{"compound": "nitrided SiO₂ on (001) silicon", "system": "mean line of the regular Si atoms inside the amorphous SiO2 in a stack", "method": "PBEsol ΔSCF on HSE06 geometries", "remark": "one small model of the interface; includes this model's interface dipole", "core-level Si 2p binding energy (from the valence band maximum of Si, calibrated to one measured line) [eV]": 103.36}
{"compound": "H-transfer step from adsorbed CH₃C(N)NH to the Co(0001) surface, CH₃C(N)NH* → CH₃C(N)N* + H*", "method": "optB88-vdW//rev-vdW-DF2", "remark": "not checked against measurements", "reaction energy (each species adsorbed separately) [eV]": 0.07}
{"compound": "YRh2B2C", "space_group": "I4/mmm", "system": "r2SCAN structure", "method": "r²SCAN", "mean Fermi velocity [×10⁵ m/s]": 6.04}
{"compound": "amorphous In₂O₃ (a-In₂O₃)", "system": "O atom (bonded to 4 In; 3.43 Å from the defect) at an O vacancy holding one H (charge +1; as H on metal; the missing O was bonded to 3 In; nearest metals In at 1.6 Å, In at 2.2 Å, In at 2.4 Å, In at 3.1 Å and In at 3.8 Å)", "method": "r²SCAN", "remark": "not checked against measurements; a learned potential made the glass; includes a lasting rearrangement of the glass; without the cell's charged background, about 0.2 eV higher per unit of positive charge; with the core hole its sign may differ", "initial-state O 1s binding-energy shift (relative to its element's mean in the defect-free film) [eV]": 0.19, "initial-state O 1s binding-energy shift (relative to the same atom without the defect) [eV]": 0.07}
{"compound": "AlIr", "space_group": "Pm-3m, #221", "system": "freestanding 0.64-nm-thick (110)-oriented thin film, slab of 3 atomic layers, ordered F adlayer (7.9 atoms/nm²) on the top surface, 300 K, transport along [1-10]", "method": "PBEsol + non-self-consistent spin-orbit coupling on rescaled r2SCAN geometries", "remark": "not checked against measurements", "ballistic conductance per width [G₀/nm]": 3.66, "ballistic conductance per cross-sectional area [×10¹⁵ S/m²]": 0.447, "ratio to the bulk's ballistic conductance per area": 1.46, "ratio to the bulk's conductivity (at the same constant relaxation time)": 0.986, "ratio to the clean film's ballistic conductance (along the same crystal direction)": 0.715}
{"compound": "Si", "space_group": "Fd-3m, #227", "system": "Si primary knock-on atom (PKA), E_PKA = 13.1 eV, single run, coordination 4 Si, 144-atom box, 0 K, recoil angle ≈3° to [111] and 3° to a PKA-to-neighbor bond vector, impact parameter b = 0.1 Å for Si 2.4 Å ahead", "method": "r2SCAN molecular dynamics", "potential energy over the perfect crystal's (at 36.44 fs) [eV]": 5.62, "potential energy over the perfect crystal's (at 55.87 fs) [eV]": 9.43, "potential energy over the perfect crystal's (at 84.31 fs) [eV]": 10.43}
{"compound": "tetragonal (P42/nmc) phase of Hf₀.₅Zr₀.₅O₂ doped with Sc on 6.25% of cation sites, with 1.56% of the O sites vacant for charge compensation", "system": "+1% biaxial strain relative to the polar phase's (111) plane, lowest-energy orientation for this phase, one Hf₁₅Zr₁₅Sc₂O₆₃ SQS cell", "method": "PBEsol", "remark": "the same calculation in r2SCAN+rVV10 missed its lab check", "energy relative to the polar Pca21 film [meV per formula unit]": 30.7}
{"compound": "Cu", "space_group": "Fm-3m, #225", "system": "freestanding 3.1-nm-thick (111)-oriented thin film, slab of 15 atomic layers, ordered N adlayer (9 atoms/nm²) on the top surface, 300 K, transport along [10-1]", "method": "r²SCAN", "remark": "not checked against measurements; the adsorbed layer is unstable against desorbing as molecules", "ballistic conductance per width (Fermi level shifted by -0.2 eV) [G₀/nm]": 32.7, "ballistic conductance per width (Fermi level shifted by -0.1 eV) [G₀/nm]": 32.9, "ballistic conductance per width (Fermi level shifted by +0.1 eV) [G₀/nm]": 33.1, "ballistic conductance per width (Fermi level shifted by +0.2 eV) [G₀/nm]": 31.9}